According to r2SCAN, N replacing O near the interface of an amorphous HfO2 layer on amorphous In2O3 (0.6 Å into the a-In2O3 from interface 1) (remark: one site in one model; one charge is only metastable; the glass itself may hold the carrier; the same calculation in HSE06 missed its lab check) has a transition level above valence band of amorphous In2O3 (0/-1) of 1.54 eV.